compound	symmetry	theory	remark	result
hexagonal Ni₆BAs₂	P-62m	DFT-r2SCAN	metallic, and in good metals electrons carry most of the heat	bulk/shear modulus ratio 2.68; longitudinal wave speed cL 5.87 km s⁻¹; shear sound velocity 2.93 km s⁻¹; vm 3.29 km s⁻¹; TD 442 K; minimum lattice thermal conductivity 1.3 W/m·K
cubic Cu₂O	Fd-3m	r²SCAN with spin–orbit coupling	-	ΔSO 0.12 eV; valence-band spin splitting 0.00 meV; α (VB spin splitting) 0.00 eV Å; spin splitting of the conduction band 0.00 meV; CB spin-splitting coefficient α 0.00 eV Å
tetragonal HgSnAs₂	I-42d	r²SCAN+rVV10	-	lightness in the CIE L*a*b* color space 67; CIELAB a* 3; CIE b* -1; CIE 1976 a,b chroma 3
Ca2Pd3AuSn4	P-4m2	DFT-r2SCAN	-	orbital-resolved DOS at EF for Ca 3d (eV⁻¹ per Ca atom) 0.36; orbital-resolved DOS at EF for Pd 4d (eV⁻¹ per Pd atom) 0.22; orbital-resolved DOS at EF for Au 5d (eV⁻¹ per Au atom) 0.12; orbital-resolved DOS at EF for Sn 5s (eV⁻¹ per Sn atom) 0.054; orbital-resolved DOS at EF for Sn 5p (eV⁻¹ per Sn atom) 0.49
trigonal PrYCu₂O₄	P-3m1	DFT-r2SCAN	-	average volume per atom 16.5 Å3/atom
monoclinic KBa₂ReN₄	P2₁	DFT-r2SCAN	-	magnitude of CQ(Re) 521 MHz; highest-frequency Re NQR line 150 MHz
CsRbPaO4	I4mm	DFT-r2SCAN	-	magnitude of CQ(Rb) 1.20 MHz; highest-frequency Rb NQR line 0.601 MHz
orthorhombic V₃Ir₂Pt₃	Immm	DFT-r2SCAN	-	NN V–Ir separation 2.57 Å; NN V–Pt separation 2.67 Å; distance between nearest platinum atoms 2.69 Å
rhombohedral K₂TlIrBr₆	R-3	DFT-HSE06	-	calculated lowest direct bandgap 2.85 eV; calculated band gap with SOC 2.45 eV; calculated direct gap Eg,dir with spin-orbit coupling included 2.66 eV
RhIr	C2/m	DFT-r2SCAN	-	N(EF) including spin-orbit coupling 0.96 per eV per atom; atomization energy per atom with SOC 5.86 eV atom⁻¹
cubic La₁₂Fe₆Ge	Im-3	DFT-r2SCAN	-	orbital-resolved DOS at EF for La 5d (eV⁻¹ per La atom) 0.92; orbital-resolved DOS at EF for La 4f (eV⁻¹ per La atom) 0.10; orbital-resolved DOS at EF for Fe 3d (eV⁻¹ per Fe atom) 0.66; orbital-resolved DOS at EF for Ge 4s (eV⁻¹ per Ge atom) 0.052; orbital-resolved DOS at EF for Ge 4p (eV⁻¹ per Ge atom) 0.27
tetragonal Zr₂Pd₂CuAgIn₂	P-4m2	DFT-r2SCAN	-	ε2 at 0.5 eV excluding the intraband (Drude) term 20; ε2 at 0.75 eV excluding the intraband (Drude) term 27; ε2 at 1 eV excluding the intraband (Drude) term 31; ε2 at 1.25 eV excluding the intraband (Drude) term 27; ε2 at 1.5 eV excluding the intraband (Drude) term 23; ε2 at 2 eV excluding the intraband (Drude) term 13
tetragonal Ti₂Ni₉As	P4/mmm	DFT-r2SCAN	-	electron occupation of the 3d subshell per titanium atom 2.9; band center ε_3d − EF of occupied Ti states -3.05 eV; electron occupation of the 3d subshell per nickel atom 8.9; band center ε_3d − EF of occupied Ni states -2.31 eV; electron occupation of the 4s subshell per arsenic atom 1.7; band center ε_4s − EF of occupied As states -12.78 eV
Ba3Au9Sn2	Immm	DFT-r2SCAN	-	orbital-resolved DOS at EF for Ba 5d (eV⁻¹ per Ba atom) 0.34; orbital-resolved DOS at EF for Au 5d (eV⁻¹ per Au atom) 0.059; orbital-resolved DOS at EF for Sn 5s (eV⁻¹ per Sn atom) 0.064; orbital-resolved DOS at EF for Sn 5p (eV⁻¹ per Sn atom) 0.58
Sr2AgAu3Sn4	P-4m2	DFT-r2SCAN	-	reflectivity (450 nm) 47 %; reflectivity (550 nm) 42 %; reflectivity (633 nm) 51 %; reflectivity (650 nm) 54 %
orthorhombic V₁₂Rh₃Si	Pmmm	DFT-r2SCAN	-	ε1 at 633 nm -8.6; ε″(633 nm) 41